First-principles data

a-SiO₂ with 4.1 surface OH sites per nm², etch step (*O)3SiF + SF4(g) → (*O)2SiF2 + *OSF3 (SF4 breaking the Si-O back bond), Si site, starting coordination 1 F (1.58 Å) + 3 O (1.60, 1.61, 1.63 Å), rupture of the 1.60 Å bond, lateral cell area 1.45 nm² | transition-state theory on HSE06-D3(BJ)//r²SCAN+rVV10 (remark: r2SCAN+rVV10 missed its lab check on barriers; one patch of a glass that a learned potential made; one site of one small amorphous model; the reference surface relaxed to a lower form; the surface is metastable, as it has a lower form) | log₁₀ of the barrier-crossing rate (s⁻¹ per free site) from the gas phase at 25 °C and 1 Torr: -9.8 | log₁₀ of the barrier-crossing rate (s⁻¹ per free site) from the gas phase at 250 °C and 1 Torr: -5.3 | log₁₀ of the barrier-crossing rate (s⁻¹ per free site) from the gas phase at 600 °C and 1 Torr: -2.8 | log10 of the elementary-step rate constant in s⁻¹ from the adsorbed state at T = 25 °C: -6.5 | log10 of the elementary-step rate constant in s⁻¹ from the adsorbed state at T = 250 °C: 1.3 | log10 of the elementary-step rate constant in s⁻¹ from the adsorbed state at T = 600 °C: 5.4
slab of Si(110) whose top-layer atoms are each capped with one H, etch step (*Si)(*SiH)2SiH + HBr(g) → (*Si)(*SiH)SiHBr + *SiH2 (HBr breaking the Si-Si chain bond), 1.25 nm² surface cell | transition-state theory on RPBE//r²SCAN+rVV10 (remark: r2SCAN+rVV10 missed its lab check on barriers) | log₁₀ of the barrier-crossing rate (s⁻¹ per free site) from the gas phase at 25 °C and 1 Torr: -26.6 | log₁₀ of the barrier-crossing rate (s⁻¹ per free site) from the gas phase at 250 °C and 1 Torr: -13.8 | log₁₀ of the barrier-crossing rate (s⁻¹ per free site) from the gas phase at 600 °C and 1 Torr: -6.9